the reaction [SnF3(OH)(H2O)2](aq) ⇌ [SnF3(OH)2(H2O)]⁻(aq) + H⁺(aq) was studied in ωB97M-V/C-PCM//B3LYP-D4 with no outer waters and a literature proton hydration energy (remark: the same calculation in ωB97M-V/SMD missed its lab check), where its dissociation constant (pKa, 25 °C) equals -2.4.
Within r2SCAN-D4/SMD//B3LYP-D4 with no outer waters and a literature proton hydration energy, the acid–base equilibrium [Cr(OH)(H2O)5]²⁺ ⇌ H⁺ + [Cr(OH)2(H2O)4]⁺ in aqueous medium (remark: the same calculation in ωB97M-V/SMD missed its lab check; the method's mean absolute error on like measurements is 4.0 log units) is found to have a dissociation constant (pKa, 25 °C) of 0.6.